formula & symmetry & theory & result \\
\hline
TbPt2Ge2 & P4/nmm, #129 & r2SCAN & resistivity–mean free path product along the worst axis 25.8 ×10⁻¹⁶ Ω m² \\
CaOs$_2$O$_6$ & P$\bar{3}$1m & r2SCAN & average QTAIM charge of Ca 1.68 e; average QTAIM charge of Os 2.34 e; average QTAIM charge of O -1.06 e \\
Ba$_3$Hf$_2$MoO$_9$ & C2/m & r2SCAN+U & m*$_h$ (5° off [10$\bar{1}$]) 1.9 m₀; hole effective mass along [010] 7.7 m₀; m*$_h$ (15° off [101]) 9.8 m₀ \\
LaAu4Si2 & Cmmm & r2SCAN & density of states at the Fermi level 0.31 per eV per atom \\